DFT results

Crystal	Symmetry	System	Method	Remark	Result
ordered Cd$_{0.5}$Zn$_{0.5}$SnO$_3$	No. 146	+0.75% biaxial strain parallel to (10$\bar{1}$0)	DFT-LDA	-	strain energy E$_s$ 0.778 meV per atom; mean biaxial stress (tension positive) 1.663 GPa
ZrSn$_2$PtSe$_8$	-	free-standing 2D crystal, under an in-plane biaxial strain of +1.5%	PET-OMAD-S (machine-learned potential)	-	strain energy E$_s$ 3.768 meV per atom; mean in-plane 2D stress (positive = tensile) 0.964 N/m
GeSi7C8	P3m1	+2% uniaxial strain along [0001]	PET-OMAD-S+D3(BJ) (machine-learned potential)	-	strain energy E$_s$ 6.527 meV per atom; longitudinal stress in uniaxial tension (+) or compression (−) 9.927 GPa
AuCo$_2$BiO$_4$	No. 12	-3% biaxial strain parallel to (001)	DFT (PBEsol)	doubtful	strain energy E$_s$ 20.59 meV per atom
Hf$_2$ZrSi$_3$N$_8$	No. 1	-2% biaxial strain parallel to (010)	MACE-MPA-0+D3(BJ) (machine-learned potential)	-	strain energy E$_s$ 9.129 meV per atom; mean biaxial stress (tension positive) -6.574 GPa
SnSi$_2$C$_3$	No. 156	-3% biaxial strain in (0001), no Poisson relaxation	RPBE+D3	-	strain energy E$_s$ 32.60 meV per atom; mean biaxial stress (tension positive) -14.37 GPa
Ca2ScVO6	I4/m	+1% biaxial strain in the (001) plane	r2SCAN+rVV10	-	strain energy E$_s$ 2.095 meV per atom; mean biaxial stress (tension positive) 2.915 GPa
Ga2PAs	Pmc21	+3.6% uniaxial strain along [010]	DFT (PBE)	-	strain energy E$_s$ 9.953 meV per atom; longitudinal stress in uniaxial tension (+) or compression (−) 4.077 GPa
YBa$_2$Cu$_3$O$_7$	No. 47	sheared by +2.25% between the [010] and [100] axes	PET-OMat-S (machine-learned potential)	-	strain energy E$_s$ 1.822 meV per atom; shear stress τ 1.885 GPa
4H-SiC	P63mc	-1.5% biaxial strain in the (10-10) plane	DFT (PBEsol)	doubtful	strain energy E$_s$ 8.912 meV per atom
Pd$_5$Al$_3$	No. 55	+3% biaxial strain parallel to (010)	PET-OMat-S (machine-learned potential)	-	strain energy E$_s$ 16.19 meV per atom; mean biaxial stress (tension positive) 5.447 GPa
K$_2$CoNiF$_6$	No. 123	+1% biaxial strain in (001), no Poisson relaxation	MACE-MPA-0 (machine-learned potential)	-	strain energy E$_s$ 1.222 meV per atom; mean biaxial stress (tension positive) 1.372 GPa
δ-AuSn	No. 194	uniaxially strained by -1% along [1$\bar{1}$00]	PET-OMAD-S (machine-learned potential)	-	strain energy E$_s$ 0.496 meV per atom; longitudinal stress in uniaxial tension (+) or compression (−) -0.656 GPa
ordered ZnSi$_{0.5}$Ge$_{0.5}$P$_2$	No. 7	+1.2% biaxial strain parallel to (010)	DFT (r2SCAN)	-	strain energy E$_s$ 3.402 meV per atom; mean biaxial stress (tension positive) 2.320 GPa
titanium disulfide	No. 164	+3% biaxial strain parallel to (0001)	optB88-vdW	-	strain energy E$_s$ 16.22 meV per atom; mean biaxial stress (tension positive) 4.487 GPa
In3NAs2	Imm2	+3% biaxial strain in the (001) plane, other dimensions held	WC	-	strain energy E$_s$ 19.56 meV per atom; mean biaxial stress (tension positive) 4.116 GPa
InGaO$_3$	No. 8	uniaxially strained by +1% along [010]	PET-MAD-S 1.6 (machine-learned potential)	-	strain energy E$_s$ 0.788 meV per atom; longitudinal stress in uniaxial tension (+) or compression (−) 2.156 GPa
Fe$_2$Co$_2$BC	No. 6	uniaxially strained by +1.5% along [100]	PET-OMat-S (machine-learned potential)	-	strain energy E$_s$ 1.122 meV per atom; longitudinal stress in uniaxial tension (+) or compression (−) 2.570 GPa
HfVSe$_2$Te$_2$	-	free-standing 2D crystal, +2% uniaxial strain along the shortest lattice vector, other dimensions fixed	PET-OMat-S (machine-learned potential)	-	strain energy E$_s$ 2.323 meV per atom; uniaxial stress (tension positive) 0.919 N/m
kesterite-type Cu$_2$ZnGeTe$_4$	-	-0.8% biaxial strain parallel to (001)	DFT (PBEsol)	-	strain energy E$_s$ 0.757 meV per atom; mean biaxial stress (tension positive) -0.580 GPa
CoAg2Cu2	R3m	+1.5% biaxial strain in the (0001) plane	EAM (force field)	-	strain energy E$_s$ 3.954 meV per atom; mean biaxial stress (tension positive) 2.881 GPa
ordered Ge$_{0.4}$Si$_{0.6}$	No. 44	uniaxially strained by +0.5% along [001]	Tersoff (force field)	-	strain energy E$_s$ 0.172 meV per atom; longitudinal stress in uniaxial tension (+) or compression (−) 0.519 GPa
ordered Zr$_{0.5}$Ti$_{0.5}$Se$_2$	-	free-standing 2D crystal, under an in-plane biaxial strain of +0.8%	PET-OMat-S (machine-learned potential)	-	strain energy E$_s$ 1.099 meV per atom; mean in-plane 2D stress (positive = tensile) 0.556 N/m
MgZn$_2$O$_3$	No. 36	-3% biaxial strain parallel to (001)	PET-MAD-S 1.6 (machine-learned potential)	-	strain energy E$_s$ 15.00 meV per atom; mean biaxial stress (tension positive) -6.970 GPa